DFT results

An F atom (in F2Si; bonded to Si; one of 2 alike) of reacted SiF2 (turned into F2HOSi (with OH from the slab, on Si)) on hydroxylated α-cristobalite SiO2(101) (single silanols, 4.9 OH/nm²) (coverage 0.61 per nm²) was studied in r²SCAN+rVV10 (remark: other products may be lower), where its F–Si bond length equals 1.58 Å and its height above the topmost non-hydrogen atom of the adsorbate-free surface equals 1.5 Å.
the gas-phase dissociative electron attachment e⁻ + Ru(CO)4(NCMe) → Ru(CO)3(NCMe)⁻ + CO (NCMe: acetonitrile) was studied in ωB97M-V//ωB97X-D3(BJ) (remark: not checked against measurements), where its thermochemical onset at 0 K equals 0.56 eV.
Within DFT-PBEsol, polar orthorhombic (space group No. 29) HfO2 with Y on 6.25% of cation sites, compensating V_O on 1.56% and uncompensated V_O on 1.56% of O sites (stress-free, one quasi-random Hf30Y2O62 cell, uniform polarization reversal with oxygen crossing the cation planes, through Pbcm) (remark: the same calculation in r2SCAN+rVV10 missed its lab check; real films switch at far lower fields) is found to have an E_c,int from the path's maximum slope, forward direction of 19.3 MV/cm and an ideal coercive field from the steepest point of the switching energy profile, backward of 17.5 MV/cm.
gas-phase ligand exchange between TaF5 and SiH2I2 to form TaF4I and SiH2FI was studied in transition-state theory with Eckart tunneling on ωB97M-V//ωB97X-D3(BJ) (remark: not checked against measurements), where its log10 of the bimolecular rate constant in cm³/(molecule·s) at 100 °C (high-pressure limit) equals -20.9, its log10 of the bimolecular rate constant in cm³/(molecule·s) at 200 °C (high-pressure limit) equals -19.6, its log10 of the bimolecular rate constant in cm³/(molecule·s) at 300 °C (high-pressure limit) equals -18.8 and its log10 of the bimolecular rate constant in cm³/(molecule·s) at 400 °C (high-pressure limit) equals -18.1.
Within DFT-r2SCAN, an O vacancy near the interface of orthorhombic Hf0.5Zr0.5O2(100) on amorphous SiO2 (5.0 Å into the amorphous SiO2 from interface 1, total charge 0, reaction: Si-Si + H2O → Si-OH + H-Si) (remark: one path at one site in one model; may include a change elsewhere in the stack; the start differs between HSE06 and r2SCAN; not checked against measurements) is found to have a relative energy of the initial state (zero: separated neutral site and H2O gas molecule) of -0.38 eV.
Within DFT-r2SCAN, Fe on the Al site in copper dialuminide in I4/mcm is found to have a ΔV_rel, 192-site supercell of -4.2 Å^3, a shortest defect–Al distance of 2.56 Å, a Δr(Fe), displacement of the defect atom from the site centre of 0.10 Å, a Bader charge on the Fe point-defect atom of -0.13 e and a local magnetic moment of the Fe defect atom, positive when parallel to the cell's total moment of 2.88 μB.
Within DFT-r2SCAN, substitutional Cu on the Al site at the Σ3 (111)[1-10] symmetric tilt grain boundary of CsCl-type RhAl (one solute atom per 0.61 nm²) (remark: not checked against measurements) is found to have a lowest segregation energy, referenced to a substitutional site in bulk RhAl (negative values favour segregation) of -0.24 eV.
the attack by water, facilitated by aqueous H2PO4⁻, that cleaves the Si–N linkage of a SiF3-NHSiH3 cluster representing silicon nitride (3 further explicit waters, etchant at 1 mol/L, associative path) was studied in LC-ωPBE-D3(BJ)/SMD//B3LYP-D4 (remark: this method missed its lab check), where its free energy of the seventh intermediate, an adduct, with respect to the isolated reactants at 25 °C equals -38.2 kJ mol⁻¹, its Gibbs energy of the eighth transition state relative to the separated reactants (Si-N breaks, 25 °C) equals -11.0 kJ/mol and its relative Gibbs energy of the post-reaction complex (25 °C, separated reactants as zero) equals -49.4 kJ mol⁻¹.
Within r²SCAN+rVV10//rev-vdW-DF2, CoCl(ads) on CoSi2(111) with Si termination and a precoverage of 16.1 Si/nm² (1.12 nm² cell) (remark: the same calculation in rev-vdW-DF2 missed its lab check on clean surfaces) is found to have an energy of formation from Co(s), HCl(g) and H2(g) of -0.73 eV and an adsorption energy penalty vs. the clean surface (positive = weaker binding) of 0.32 eV.
SiH2N(C(CH3)(NCH3))(CH3) on a δ-Ni2Si(100) surface with an outermost Ni layer (Miller indices for b < a < c) was studied in optB88-vdW//rev-vdW-DF2 (remark: the same calculation in rev-vdW-DF2 missed its lab check), where its E_f (vs. CH4(g), NH3(g), SiH4(g), H2(g)) equals 1.48 eV.
A C atom (bonded to 2 N, and to 3 W of the surface) of intact adsorbed 1,3-dimethylimidazol-2-ylidene on bare W(110) surface (coverage 0.88 per nm²) was studied in r²SCAN ΔSCF on r²SCAN+rVV10 geometries (remark: its lab check passed, but had no case like this), where its binding energy of the C 1s photoemission line (zero at the Fermi level, calibrated using one measured line) equals 284.91 eV.
tetragonal (P42/nmc) Hf0.5Zr0.5O2:Al with Al at a cation-site fraction of 6.25% and compensating V_O at an O-site fraction of 1.56% (clamped to the polar phase's (001) plane at -2% biaxial strain, in its own lowest orientation, one quasi-random Hf15Zr15Al2O63 cell) was studied in r²SCAN+rVV10 (remark: not checked against measurements), where its shortest axis of the pseudocubic unit cell equals 4.919 Å, its intermediate-length cell edge in the pseudocubic setting equals 5.096 Å and its largest of the three pseudocubic cell lengths equals 5.135 Å.
Within ωB97M-V//PBE0-D3(BJ), gaseous Pt(CH2CHCH2)2 is found to have a spin multiplicity of the ground state of 1.
Within r²SCAN+rVV10, one HCl molecule in organosilica glass (SiCOH) with Si:CH3 = 3:2 (model composition Si27C18O45H54) (at one cell's lowest site, centred 2.92 Å from the nearest atom of the undisturbed glass, closest contact H to O 1.91 Å, at rest) (remark: the glass is a bond-switching model) is found to have a net Bader charge on the molecule of -0.02 e, a bond length of the molecule of 1.301 Å, a max. atomic displ. (host atoms) of 0.13 Å and a strain energy stored in the glass of 0.03 eV.
Within optB88-vdW//rev-vdW-DF2, the step in which adsorbed RhCl(CO)2 and adsorbed B react to give adsorbed Rh(CO)2 and adsorbed BCl on Rh(111) (remark: the same calculation in rev-vdW-DF2 missed its lab check) is found to have an E_a relative to separately adsorbed reactants of 0.36 eV.
Substitutional F in c-elemental silicon (neutral, 1 unpaired electron, F relaxed off the site, like an interstitial beside a vacancy) was studied in DFT-HSE06 (remark: rough, as its spin state depends on the k-points), where its interatomic distance between F and the closest of the silicon atoms neighboring it or its unrelaxed position equals 1.64 Å, its interatomic distance from F to each of its 2nd to 3rd nearest Si among the neighbours of F and of its original site equals 2.79 Å, its fluorine–silicon separation for the 4th closest Si in the combined coordination environment of F and its unrelaxed site equals 2.88 Å and its fluorine–silicon separation for the 5th to 6th nearest Si atoms in the combined coordination environment of F and its original site equals 3.12 Å.